First-principles data

[r2SCAN molecular dynamics] pristine Al(111) after an uptake of 1.2 H atoms nm⁻², recoil ejection of AlH from the surface, kick along the outward normal to the group AlH as a whole, which has 9 Al-Al and 2 H-Al bonds to the surface and whose Al lies 0.86 Å below the highest atom, 0.83 nm² cell at 0 K, one trajectory after a recoil of 4.734 eV: potential energy change at 9.24 fs = 0.34 eV, potential energy change at 19.11 fs = 0.80 eV, potential energy change at 29.6 fs = 1.16 eV, potential energy change at 40.8 fs = 1.68 eV, potential energy change at 52.83 fs = 2.15 eV, potential energy change at 65.39 fs = 2.86 eV
[B3LYP-D4/C-PCM] NH2O⁻-induced splitting of SiH2(GeH3)-GeH3 (SiGe model cluster) at its Si–Ge bond under aqueous conditions, 3 extra explicit H2O, [etchant] = 1 M, associative pathway (remark: this method missed its lab check; ωB97M-V's barriers for Ge and SiGe are far above those from measured etch rates): Gibbs free energy increase at 25 °C between the two points that define the ωB97M-V barrier = 57.6 kJ/mol
[HSE06 on r2SCAN geometries] amorphous 1:3:6 indium-gallium-zinc oxide, Zn atom (bonded to 4 O; 2.71 Å from the defect) at an O vacancy holding one H (charge +1; as H on metal; the missing O was bonded to 1 Ga and 3 Zn; nearest metals Zn at 1.7 Å, Zn at 2.1 Å, Ga at 2.7 Å, Zn at 2.7 Å and Ga at 3.5 Å) (remark: such values missed their lab check; a learned potential made the glass; the sign means little, as η is near 1): ⁶⁷Zn quadrupolar coupling constant C_Q = -32.2 MHz
[PW6B95-D3(BJ)//ωB97X-D3(BJ)] reactant complex of the gas-phase reaction Ru(acac)2(CO)2 + C6H5OH → Ru(OC6H5)(acac)(CO)2 + Hacac, singlet; second reactant: a molecular model of a phenolic hydroxyl; surface modeled: an oxidised carbon mask, or a resist; Hacac: acetylacetone (enol), acac: acetylacetonate (remark: not checked against measurements): ΔH(298 K) relative to separated reactants = -44.3 kJ/mol
[r²SCAN] zircon-type HfSiO4, iron-on-silicon substitution (Fe(Si)): nearest-neighbour Fe–O distance, charge state +2 = 1.65 Å, off-center distance of the Fe dopant, charge state +2 = 0.00 Å, nearest-neighbour Fe–O distance, charge state +1 = 1.70 Å, off-center distance of the Fe dopant, charge state +1 = 0.00 Å, nearest-neighbour Fe–O distance, charge state 0 = 1.75 Å, off-center distance of the Fe dopant, charge state 0 = 0.00 Å
[optB88-vdW//rev-vdW-DF2] fluorine-assisted abstraction NH3* + F* → NH2* + HF* on Ir(211) precovered with 12.8 F per nm², lateral cell area: 1.09 nm² (remark: not checked against measurements; the layer rearranges into a higher form than its reference, and a lower one may exist; an adsorbed state may be short-lived): ΔE_rxn (species adsorbed separately) = 0.59 eV
[PBEsol ΔSCF on r2SCAN+rVV10 geometries] (2×2)-O/Ru(0001) (0.25 ML, hcp hollow), surface Ru atom (bonded to 9 Ru, and to N of the adsorbate; 1.2 Å below the adsorbate-free surface's top heavy atom) beside intact adsorbed (3-aminopropyl)triethoxysilane, coverage = 0.57/nm2 (remark: its lab check passed, but had no case like this): Ru 3d5/2 binding energy (referenced to the Fermi level, calibrated to one measured line) = 279.73 eV, Ru 3d5/2 core-level shift with respect to the substrate line = -0.26 eV
[r²SCAN] hexagonal La2O3 (P-3m1), vanadium-on-lanthanum substitution, overall spin moment 0 μB when the defect charge is +2, 1 μB when it is +1 (remark: such energies were too low in their lab check): vertical emission energy for radiative electron capture at charge state +2 = 0.81 eV, E_opt (vertical), electron photoionization to the conduction band from charge +1 = 3.29 eV
[rev-vdW-DF2] transition state for H diffusion into Al-terminated NiAl(100), H areal density 1.5 × 10¹⁴ cm⁻², lowest-energy subsurface site no deeper than 2.15 Å ↔ lowest-energy site at 2.15–4.3 Å depth: largest host-lattice atomic displacement u_max = 0.66 Å, elastic strain energy stored in the host lattice = 0.35 eV
[rev-vdW-DF2] reaction vtms* → Si(CH3)2(CHCH2)* + CH3* on Al/Cu-terminated η2-CuAl(001) (axes b < c < a), vtms: vinyltrimethylsilane, SiC5H12 (remark: this method missed its lab check): forward activation barrier from the adsorbed reactant = 1.59 eV, Ea,app (from the gas-phase reactant) = -0.08 eV
[r2SCAN+rVV10] polar orthorhombic (Pca21) Hf0.75Zr0.25O2 with Ga on 12.5% of the cation sites and compensating vacancies on 3.12% of the O sites, 0 GPa, one Hf21Zr7Ga4O62 quasirandom supercell, spatially uniform +P to −P switching, cross-plane oxygen motion through Pbcm (remark: includes an atom's hop to another site): average anion displacement during polarization switching, measured against the cations = 0.809 Å, average effective charge carried by an anion during switching = -2.02 e
[DD-PBE0 on HSE06 geometries] polar orthorhombic HfO2 (Pca21), yttrium–zirconium defect pair (Y(Hf)–Zr(Hf)), charge state +1, total spin 1, approximate point group C1 (remark: the electron may be partly the host's own): sum of Hf atomic spin populations = -0.07 electrons, sum of O atomic spin populations = 2.07 electrons, sum of Y atomic spin populations = 0.00 electrons, sum of Zr atomic spin populations = 0.00 electrons
[PBEsol on rescaled r2SCAN geometries] RuAl (Pm-3m), bromine at an interstitial site (Br(i)), lowest-energy site, Br coordinated by 2 Al and 4 Ru, host Al atoms pushed off their lattice sites, referenced to Br2 gas (remark: not checked against measurements; the small cell strains the interstitial, raising its energy): energy of solution ΔE_sol (ZPE not included) = 6.57 eV, E_sol incl. r2SCAN ZPE = 6.61 eV
[LAK on r2SCAN geometries] heavily doped AlAs (F-43m) with 3.12% substitution of As by Si ([Si] = 6.8×10²⁰ cm⁻³), neutral dopants in a periodic supercell, undoped r2SCAN lattice parameters, without SOC (remark: not checked against measurements): energy difference between the valence band edge and the Fermi level (Ev − EF) = 0.119 eV, EC − EF = 2.160 eV
[r²SCAN] interstitial Ni in amorphous Al3O3N, lowest-energy site per supercell, averaged over supercells (remark: not checked against measurements; a learned potential made the glass): ε(2+/3+) − Ev = 0.07 eV, ε(1+/2+) − Ev = 1.40 eV, ε(0/1+) − Ev = 2.16 eV, ε(1-/0) − Ev = 3.60 eV
[harmonic transition-state theory on RPBE//rev-vdW-DF2] Zr(C2H5)I3* + H* → ZrI3* + C2H6* on Al-terminated D0₂₃-ZrAl3(110): log10 of the site-normalized forward rate constant in s⁻¹ at unit coverages, 200 °C = 7.2, log10 of the site-normalized forward rate constant in s⁻¹ at unit coverages, 300 °C = 8.3, log10 of the site-normalized forward rate constant in s⁻¹ at unit coverages, 400 °C = 9.1, log10(k_rev/s⁻¹) at 300 °C, per site at unit coverages = 2.2